Calculated properties

formula & space group & system & functional & remark & result \\
\hline
Pt3TeS3Se2 & P3m1 & - & GFN1-xTB (tight binding) & - & density of states within about 0.4 eV of the Fermi level 0.241 states/eV per atom \\
Ga2Zn2Pt2Mg & R-3m & Ni_Pt, sublattice concentration 1/8 & PBEsol & - & substitution energy 1.0 eV \\
Ca2PbI6 & P-31m & sheet, 3 layers & LDA & - & calculated smallest direct gap 3.239 eV \\
Sn3Se4(001) & C2/m & film 6.2 angstroms in thickness & PBEsol & - & ionization potential 4.8 eV \\
CdPb4S3Se2(100) & I4mm & film 6.3 angstroms in thickness & r2SCAN & doubtful & work function 4.2 eV \\
ZnNi3La2Si4 & P-4m2 & Va_Si^0 (site 3 of 3), 30-atom simulation cell & HSE06 & - & density of states within about 0.4 eV of the Fermi level 0.368 states/eV per atom \\
RuSc6Ge2 & P-62m & - & N12 & - & density of states within about 0.2 eV of the Fermi level 0.866 states/eV per atom \\
Hf2Sb & I4/mmm & - & HSE06 & - & calculated band gap 0.0 eV \\
Y5SbBi4(100) & Immm & film 6.6 angstroms in thickness & PBEsol & - & calculated band gap 0.0 eV \\
TaZr3Ca4N8 & R-3m & P_N (next to 3 Ca and 3 Zr), sublattice concentration 1/16 & r2SCAN & - & density of states within about 0.4 eV of the Fermi level 0.140 states/eV per atom \\
BaPt2GeBi(010) & P21/m & film 7.0 angstroms in thickness & r2SCAN & - & mean distance to the nearest neighbour 2.696 Å; distance between the film's outermost nuclei 5.237 Å; shortest distance between two atoms 2.415 Å \\
Au2V3Nb & Amm2 & - & LDA & - & density of states within about 0.4 eV of the Fermi level 0.860 states/eV per atom \\
HfAsO4F & C2/m & Va_As^0, 28-atom supercell, elemental reference states & HSE06 & - & formation energy 9.7 eV \\
Sc4Pt2AgCu & R-3m & neutral Sc vacancy (next to 3 Ag, 1 Cu, 4 Pt and 6 Sc), 32-atom cell, from the pure elements & PBEsol & - & formation energy 2.3 eV \\
Cu4Sc3Si2(10-10) & P-62m & film 16.4 angstroms in thickness & WC & - & density of states within about 0.2 eV of the Fermi level 0.568 states/eV per atom \\
GaMg3(11-20) & P-6m2 & film 4.8 angstroms in thickness & LDA & - & calculated band gap 0.0 eV \\